DFT results

Formula & Space group & Method & Wavelength (dip in reflectance) [nm] & Reflectance (dip in reflectance) [%] \\
\hline
BaHg3Sb & I4mm & r²SCAN+rVV10 & 410 & 48 \\
In$_3$SbSe$_2$ & I4/mmm & r²SCAN+rVV10 & 650 & 39 \\
GaSc$_6$Te$_5$ & C2/m & r²SCAN+rVV10 & 480 & 29 \\
Al$_3$PdHf$_3$Ge$_2$ & P$\bar{6}$2m & r²SCAN & 460 & 45 \\
ordered TiPtCuIn$_{0.5}$Al$_{0.5}$ & P$\bar{4}$m2 & r²SCAN & 440 & 37 \\
AlZn$_2$PtY & Imm2 & r²SCAN & 480 & 48 \\
Tm4B3C4 & P-1 & r²SCAN & 460 & 28 \\
Pt$_2$LaCaP$_2$ & P$\bar{3}$m1 & r²SCAN & 440 & 30 \\
UNH & R$\bar{3}$m & r²SCAN & 550 & 18 \\
SrPd4BiAs2 & P4/mmm & r²SCAN & 550 & 40 \\
PtLa$_2$Si$_3$ & Fmmm & r²SCAN & 440 & 43 \\
Hf8C4ON3 & R-3m & r²SCAN & 440 & 17 \\
In$_2$Au$_4$Ba & I4/mcm & r²SCAN & 700 & 55 \\
IrCoBaP$_2$ & I$\bar{4}$m2 & r²SCAN & 490 & 33 \\
RhCa$_2$O$_3$ & Immm & r²SCAN & 600 & 11 \\
Nb$_2$Ta$_5$Ti & I4/mmm & r²SCAN & 550 & 39 \\
GaPdSrSi$_2$ & I$\bar{4}$m2 & r²SCAN & 660 & 46 \\
La$_2$H$_5$ & I4$_1$/amd & r²SCAN & 580 & 14 \\
NiPrP & P6$_3$/mmc & r²SCAN & 460 & 29 \\
InBaK$_2$As$_2$ & Pmc2$_1$ & r²SCAN+rVV10 & 730 & 27 \\
InZn$_4$Au$_5$ & P4/mmm & r²SCAN & 550 & 76 \\
InPtSb & F$\bar{4}$3m & r²SCAN & 670 & 42 \\
Pd$_6$FeZr & P4/mmm & r²SCAN & 690 & 54 \\
Sc$_4$PS$_3$ & Cmmm & r²SCAN & 520 & 11 \\